Simulation summary

| formula | case | functional | remark | result |
|---|---|---|---|---|
| *RhH(CO)4 → *Rh(CO)4 + *H on Rh(111) predosed with hydrogen to 9.9 atoms nm⁻² | cell cross-section 1.01 nm^2 | harmonic transition-state theory on rev-vdW-DF2 | this method missed its lab check on clean surfaces' barriers; an adsorbed state may be short-lived; it may split as it lands; may be too fast, as any rise to the separated fragments isn't counted | log10(k1/s⁻¹), forward step, T = 200 °C 13.0; log10(k1/s⁻¹), forward step, T = 300 °C 13.1; log10(k1/s⁻¹), forward step, T = 400 °C 13.1 |
| (NH2 + H)/GaN(10-10) (1 NH2 per top Ga site, 1 H per top N site) | etch step *NH + HBr(g) → Br (held as an anion, near the surface but with no covalent bond to it) + *NH-H (HBr splitting its H-Br bond), supercell cross-section 0.99 nm² | HSE06-D3(BJ)//r2SCAN+rVV10 | not checked against measurements; a barrierless path may exist; a higher saddle may lie on the way; a lower path may exist; the saddle covers only a later part of the step; the saddle covers only part of the step; the saddle may be that of another motion | back-reaction barrier from an intermediate 2.33 eV |
| Si0.5Ge0.5(100)-(2×1):Cl with one Cl per dimer atom | Hf atom (in C8H24HfN4; bonded to 4 N, and to Cl of the surface) of reacted Hf(NMe2)4 (turned into C8H24ClHfN4 (with Cl from the slab, on Si)), surface coverage 0.82 nm⁻² | HSE06 ΔSCF on r2SCAN+rVV10 geometries | its lab check passed, but had no case like this; one random arrangement of the alloy; its calibration, in a metal, may not carry over; other products may be lower; less sure for a transition metal in a compound | binding energy Eb of the hafnium 4f7/2 level with respect to the vacuum level of the surface without adsorbates (calibrated to one measured line) 20.69 eV |
| α-cristobalite SiO2(101) with 4.9 single silanols per nm² | band of the bend of OH bonded to Si (mixed with the bend of OH bonded to Ga; the lower in wavenumber of 2 such; 2 modes per cell) at the reacting site before the step Ga-O-H* + HfCl4 → Ga-O-HfCl3* + HCl (earlier: GaMe3 binds at O-H and loses Me as CH4, then H2O replaces the grafted group's Me with OH, releasing CH4 (twice)), 1.6 nm² cell | DFT (PBEsol) | such values missed their lab check in r2SCAN+rVV10; another conformer than in r2SCAN+rVV10 | harmonic vibrational frequency (intensity-weighted average) 866 cm⁻¹ |